DFT results

Calculations on an O atom (bonded to 2 In and 2 Zn; 2.94 Å from the defect) at interstitial H (charge -1; as a hydroxyl; nearest metals Ga at 2.4 Å, Zn at 2.5 Å, Zn at 2.6 Å, In at 2.7 Å and In at 2.8 Å) in amorphous InGaZnO4 (cooled at 3 K/ps) with HSE06 on r2SCAN geometries (remark: such values missed their lab check; a learned potential made the glass; metals trap two of the electrons, and in HSE06 such forms are almost never as stable as charge +1; includes a lasting rearrangement of the glass) yield a ¹⁷O quadrupole coupling constant (C_Q) of -1.63 MHz.
With HSE06 on r2SCAN geometries, we obtain for an O atom (bonded to 2 In, 1 Ga and 1 Zn at 1.84 to 2.25 Å) in amorphous oxide with a metal composition of In:Ga:Zn = 2:1:1 (defect-free, melt-quenched sample 2) (remark: such values missed their lab check; a learned potential made the glass; the sign means little, as η is near 1) a ¹⁷O quadrupole coupling constant (C_Q) of -3.10 MHz.